Simulation summary

* In₃GaPSb₃ [Amm2]: r²SCAN calculated gap between filled and empty levels 0.017 eV
* ordered PbSe₀.₅Te₀.₅ [P4mm], V_Se× center, 32-atom cell: HSE03 calculated gap between filled and empty levels 0.000 eV
* ordered Sn₀.₀₆₂₅Si₀.₄₃₇₅Ge₀.₅ [I-4m2], Hᵢ× center, 32-atom cell: r²SCAN calculated gap between filled and empty levels 0.000 eV
* Hf₂ZrS₃Se₃ [P3m1], Y_Zr center, 1 in 4: rVV10 calculated gap between filled and empty levels 0.000 eV
* Hf₂ZrSe₆ [P-3m1], I_Se center (site 1 of 3), 1 in 24: LDA calculated gap between filled and empty levels 0.000 eV
* silicon [Ia-3], Ga_Si center, 1 in 32: r²SCAN calculated gap between filled and empty levels 0.000 eV
* GST124 [R3m], Sb_Ge× center, 28-atom cell: rev-vdW-DF2 calculated gap between filled and empty levels 0.000 eV
* beta-indium monoselenide, V_In× center, 32-atom cell: LDA calculated gap between filled and empty levels 0.000 eV
* Sn3S2Se3Te, P substituting for Se (site 2 of 3) in a sheet, 1 in 9: GGA-PBE calculated gap between filled and empty levels 0.000 eV
* TiZrS₃Se [P3m1]: rev-vdW-DF2 calculated gap between filled and empty levels 0.000 eV
* YScN₂ [P3m1], Pb_Y center (site 1 of 3), 1 in 9: LDA (remark: doubtful: the moment doesn't fit the electron count, so bands are partly filled on this k-mesh) calculated gap between filled and empty levels 0.000 eV
* Al₃PAs₂ [Imm2], Pᵢ× center, 54-atom cell: GGA-PBEsol calculated gap between filled and empty levels 0.000 eV
* ordered Sb₂Se₁.₅Te₁.₅ [P-1]: GGA-PBE calculated gap between filled and empty levels 0.000 eV
* Li₃SrGaTe₄ [P-43m], Ti_Ga center, 1 in 4: PBE0 calculated gap between filled and empty levels 2.045 eV, largest spin moment on one atom 0.930 μB
* Ga₄AsN₃ [P-43m], Sn_Ga center, 1 in 16: GGA-PBEsol calculated gap between filled and empty levels 0.000 eV
* WMoS₂Se₂ [P-6m2], F_S center, 1 in 8: PBE+D3(BJ) calculated gap between filled and empty levels 0.000 eV
* CdMn3Se4 [P3m1], Bi substituting for Se (site 4 of 4), under +2.4% of biaxial strain in the (0001) plane, 6.25% Bi: PBEsol0 calculated gap between filled and empty levels 0.000 eV, net spin moment of the cell 59 μB, largest spin moment on one atom 4.545 μB
* ordered Ge₀.₁₂₅Si₀.₈₇₅ [Pm], V_Ge× center (site 2 of 2), 32-atom cell: RPBE calculated gap between filled and empty levels 0.000 eV
* InGa3Al2P6 [P-4m2], neutral Al-on-P antisite (site 1 of 3), 24-atom cell: GGA-PBEsol (remark: doubtful: the moment doesn't fit the electron count, so bands are partly filled on this k-mesh) calculated gap between filled and empty levels 0.000 eV
* quartz-type germanium dioxide, N_O center, 16.7% N: r2SCAN+D3(BJ) calculated gap between filled and empty levels 1.763 eV
* NaLiTaNbO₆ [R3], Co_Li center, 1 in 4: HSEsol calculated gap between filled and empty levels 0.825 eV, net spin moment of the cell 2 μB, largest spin moment on one atom 2.107 μB
* Sn3Ge4Si5 [P3m1], neutral Si-on-Ge antisite (site 2 of 4), 36-atom cell: optB88-vdW calculated gap between filled and empty levels 0.046 eV
* Al4TeSeS2 [P3m1], Cl substituting for S (site 1 of 2), 1 in 8: LDA calculated gap between filled and empty levels 0.000 eV
* Mo₃TlTe₃ [P6₃/m], Cd_Tl center, 1 in 4: TPSS calculated gap between filled and empty levels 0.000 eV